{"compound": "Y5Al2Bi2", "space_group": "Cmce", "method": "r2SCAN+rVV10", "Y-4d N(EF) per eV per Y atom": 0.51, "Al-3p N(EF) per eV per Al atom": 0.093, "Bi-6s N(EF) per eV per Bi atom": 0.004, "Bi-6p N(EF) per eV per Bi atom": 0.030}
{"compound": "ε-SnAg3", "space_group": "Pmmn, #59", "method": "DFT-r2SCAN", "Ag-4d N(EF) per eV per Ag atom": 0.049, "Sn-5s N(EF) per eV per Sn atom": 0.064, "Sn-5p N(EF) per eV per Sn atom": 0.55}
{"compound": "AlIrRhZr", "space_group": "F-43m, #216", "method": "DFT-r2SCAN", "Zr-4d N(EF) per eV per Zr atom": 0.41, "Rh-4d N(EF) per eV per Rh atom": 1.07, "Ir-5d N(EF) per eV per Ir atom": 0.60, "Al-3p N(EF) per eV per Al atom": 0.27}
{"compound": "AgMnCr4S8", "space_group": "F-43m", "method": "DFT-r2SCAN", "Ag-4d N(EF) per eV per Ag atom": 0.28, "Mn-3d N(EF) per eV per Mn atom": 0.24, "Cr-3d N(EF) per eV per Cr atom": 0.29, "S-3p N(EF) per eV per S atom": 0.37}
{"compound": "GaCa2Si3", "space_group": "Imm2, #44", "method": "DFT-r2SCAN", "Ca-3d N(EF) per eV per Ca atom": 0.29, "Ga-4s N(EF) per eV per Ga atom": 0.035, "Ga-4p N(EF) per eV per Ga atom": 0.27, "Si-3p N(EF) per eV per Si atom": 0.21}
{"compound": "AuAg5Y6", "space_group": "Cmmm, #65", "method": "DFT-r2SCAN", "Y-4d N(EF) per eV per Y atom": 0.79, "Ag-4d N(EF) per eV per Ag atom": 0.059, "Au-5d N(EF) per eV per Au atom": 0.078}
{"compound": "RhLa4Sb", "space_group": "C2/c, #15", "method": "DFT-r2SCAN", "La-5d N(EF) per eV per La atom": 0.74, "La-4f N(EF) per eV per La atom": 0.088, "Rh-4d N(EF) per eV per Rh atom": 0.21, "Sb-5s N(EF) per eV per Sb atom": 0.020, "Sb-5p N(EF) per eV per Sb atom": 0.16}
{"compound": "ScZrMn4", "space_group": "F-43m", "method": "DFT-r2SCAN", "Sc-3d N(EF) per eV per Sc atom": 0.67, "Zr-4d N(EF) per eV per Zr atom": 0.77, "Mn-3d N(EF) per eV per Mn atom": 0.47}
{"compound": "Cr22MoC6", "space_group": "Fm-3m, #225", "method": "DFT-r2SCAN", "Mo-4d N(EF) per eV per Mo atom": 0.93, "Cr-3d N(EF) per eV per Cr atom": 0.68, "C-2p N(EF) per eV per C atom": 0.083}
{"compound": "KH2C10O8S4", "space_group": "P-1", "method": "DFT-r2SCAN", "H-1s N(EF) per eV per H atom": 0.00, "C-2p N(EF) per eV per C atom": 0.084, "O-2p N(EF) per eV per O atom": 0.010, "S-3p N(EF) per eV per S atom": 0.38}
{"compound": "Ga2V8C3N3", "space_group": "P-3m1, #164", "method": "DFT-r2SCAN", "V-3d N(EF) per eV per V atom": 0.84, "Ga-4s N(EF) per eV per Ga atom": 0.008, "Ga-4p N(EF) per eV per Ga atom": 0.078, "C-2p N(EF) per eV per C atom": 0.027, "N-2p N(EF) per eV per N atom": 0.15}
{"compound": "Co2Mg2La3", "space_group": "C2/m, #12", "method": "DFT-r2SCAN", "La-5d N(EF) per eV per La atom": 1.05, "La-4f N(EF) per eV per La atom": 0.092, "Co-3d N(EF) per eV per Co atom": 0.32}
{"compound": "Ga3PtBa", "space_group": "Cmcm, #63", "method": "DFT-r2SCAN", "Ba-5d N(EF) per eV per Ba atom": 0.35, "Pt-5d N(EF) per eV per Pt atom": 0.23, "Ga-4s N(EF) per eV per Ga atom": 0.043, "Ga-4p N(EF) per eV per Ga atom": 0.29}
{"compound": "Ba2Pt4Zn3Ge", "space_group": "P-4m2", "method": "DFT-r2SCAN", "Ba-5d N(EF) per eV per Ba atom": 0.59, "Pt-5d N(EF) per eV per Pt atom": 0.39, "Zn-3d N(EF) per eV per Zn atom": 0.008, "Ge-4s N(EF) per eV per Ge atom": 0.032, "Ge-4p N(EF) per eV per Ge atom": 0.92}
{"compound": "GaCo5Sc6", "space_group": "Immm, #71", "method": "DFT-r2SCAN", "Sc-3d N(EF) per eV per Sc atom": 0.45, "Co-3d N(EF) per eV per Co atom": 0.21, "Ga-4s N(EF) per eV per Ga atom": 0.016, "Ga-4p N(EF) per eV per Ga atom": 0.32}
{"compound": "URhTlSe3", "space_group": "Cmcm, #63", "method": "r2SCAN+rVV10", "Tl-6s N(EF) per eV per Tl atom": 0.013, "Tl-6p N(EF) per eV per Tl atom": 0.020, "Rh-4d N(EF) per eV per Rh atom": 0.60, "U-6d N(EF) per eV per U atom": 0.084, "U-5f N(EF) per eV per U atom": 1.07, "Se-4p N(EF) per eV per Se atom": 0.090}